- Mg₂AgGa₃ (Pmm2, orthorhombic): DFT-r2SCAN V/N 18.1 Å³ per atom
- Mn₂ZnN (Cmcm, orthorhombic): DFT-r2SCAN Mn 3d projected DOS at the Fermi level (states/eV per Mn atom) 0.40, Zn 3d projected DOS at the Fermi level (states/eV per Zn atom) 0.008, N 2p projected DOS at the Fermi level (states/eV per N atom) 0.11
- AgVO2(SeO3) (Pbcm): DFT-r2SCAN energy above the ground-state hull 0.0 meV/atom, cohesive energy 4.48 eV/atom, mass density 4.83 g/cc
- barium selenite (P2₁/c, monoclinic): DFT-r2SCAN mean Ba Bader volume 24.5 Å3, mean Se Bader volume 16.9 Å3, mean O Bader volume 16.8 Å3
- Ca3RhBi3 (C2/m): r2SCAN+rVV10 formation enthalpy -0.75 eV/atom
- Li₃Ba₂NbN₄ (C2/c, monoclinic): DFT-r2SCAN mass density 4.79 g/cc
- NaZnGaF₆ (P3̄1c, trigonal): DFT-r2SCAN mean Na Bader volume 8.4 Å3, mean Zn Bader volume 8.7 Å3, mean Ga Bader volume 6.5 Å3, mean F Bader volume 14.8 Å3
- Y₂Au₂In (P4/mbm, tetragonal): DFT-r2SCAN free-carrier plasma energy without interband screening 4.02 eV, lowest bare plasma energy over all polarisations 3.05 eV, lowest bulk plasmon energy 11.16 eV, −Re(ε)/Im(ε) at a wavelength of 633 nm 0.65, total solar absorptance of an opaque surface 39 %, luminous transmittance T_lum for a 10 nm thin film 36 %
- MnF6 (P-1): DFT-HSE06 calculated minimum direct band gap 2.15 eV
- C₆H₄N₂O₇U (P2₁2₁2₁, orthorhombic): DFT-HSE06 calculated minimum direct band gap 4.26 eV, calculated Eg (with SOC) 4.12 eV, calculated minimum direct band gap with spin-orbit coupling 4.15 eV
- RaAuAmSe3 (Cmcm): r2SCAN+rVV10 DOS at the Fermi level 0.57 per eV per atom
- Cs₃Rb₃MnCl₈ (R3̄m, rhombohedral): r2SCAN+U+rVV10 magnitude of the Rb quadrupole coupling constant 14.6 MHz, highest-frequency Rb NQR line 7.57 MHz, zz component of the Mn electric-field-gradient tensor in its principal axis system 0.176 ×10²¹ V/m², electric field gradient asymmetry η at the manganese nucleus 0.00, magnitude of the Mn quadrupole coupling constant 1.40 MHz, highest-frequency Mn NQR line 0.421 MHz
- Na₂LiMn(CO₃)(PO₄) (P2₁/m, monoclinic): r2SCAN+U shifted to the HSE06 gap refractive index extrapolated to infinite wavelength 1.57, electronic contribution to the dielectric constant 2.47, 589 nm refractive index 1.59, birefringence in the long-wavelength limit 0.077, 589 nm birefringence 0.080, Abbe number (νd) 64
- La₄AgAuN (Cmcm, orthorhombic): DFT-r2SCAN ε2^inter(0.5 eV) 43, ε2^inter(0.75 eV) 25, ε2^inter(1 eV) 24, ε2^inter(1.25 eV) 18, ε2^inter(1.5 eV) 15, ε2^inter(2 eV) 15
- CaAg₅Ga₇ (Imm2, orthorhombic): DFT-r2SCAN ρλ along the worst axis 18.6 ×10⁻¹⁶ Ω m²
- AgHg₂PO₄ (Pbam, orthorhombic): DFT-HSE06 calculated minimum direct band gap 2.35 eV, calculated Eg (with SOC) 2.37 eV, calculated minimum direct band gap with spin-orbit coupling 2.37 eV
- LiSrTiF₆ (Cc, monoclinic): r2SCAN+U net magnetization 0.094 T
- helvite (Be₃Mn₄Si₃O₁₂S): DFT-HSE06 largest unsigned sphere-projected magnetic moment among manganese sites 4.12 Bohr magnetons
- C8H10F3N3O4 (P1): r2SCAN+rVV10 shifted to the HSE06 gap E_onset (direct absorption, α = 1/μm) 6.01 eV, calculated energy difference ΔE (absorption onset minus band gap) 0.31 eV, E_onset (direct absorption, α = 10/μm) 6.07 eV, absorption coefficient at 589 nm from direct transitions 0.00 per μm, limiting efficiency of a 0.5-micrometre-thick solar cell based on the direct absorption spectrum 0.0 %
- LiSrAlF6 (P21/c): DFT-r2SCAN formation enthalpy -3.86 eV/atom
- Ca₂Pt₂Sb (C2/c, monoclinic): DFT-r2SCAN mean imaginary part of the interband dielectric function from 800 to 2500 nm 18
- K₂IrO₄ (C2/m, monoclinic): r2SCAN shifted to the HSE06 gap refractive index for 589 nm light polarised at an angle of 13° to the a-axis 1.89, index of refraction at 589 nm along a principal axis tilted 4° from b 2.34, index of refraction at 589 nm for light polarized 15° from the c-axis 2.67
- Zn₄TlP₃ (R3̄m, rhombohedral): DFT-r2SCAN ρλ along the worst axis 225 ×10⁻¹⁶ Ω m²
- LaV₂Al₂₀ (Fd3̄m, cubic): DFT-r2SCAN shear modulus of elasticity 67.3 GPa, Young's modulus 164 GPa, Poisson's ratio 0.22, mass density 3.41 g/cc, bulk modulus (K) 98.1 GPa, universal anisotropic index 0.03